First-principles data

According to r2SCAN, an O atom (bonded to 1 In and 3 Zn; 3.33 Å from the defect) at an O vacancy (charge 0; the missing O was bonded to 3 In and 1 Zn; nearest metals Zn at 1.8 Å, In at 2.0 Å, In at 2.5 Å, In at 2.7 Å and Zn at 2.8 Å) in amorphous InZnO_x (In/Zn = 1/1) (remark: such values missed their lab check; a learned potential made the glass; the sign means little, as η is near 1) has a ¹⁷O quadrupolar coupling constant C_Q of -1.55 MHz and an EFG asymmetry parameter η of 0.99. At the HISS level, Cl on O's site in amorphous InGaZnO4 of low density (5.53 g/cm³) (at an O site originally bonded to Ga at 1.87 Å, In at 2.11 Å, In at 2.24 Å, In at 2.42 Å, Fermi level at the conduction band minimum, against ½Cl2 and ½O2) (remark: a learned potential made the glass; not checked against measurements; one site in one model) shows a defect formation energy, q = -1 of 3.64 eV.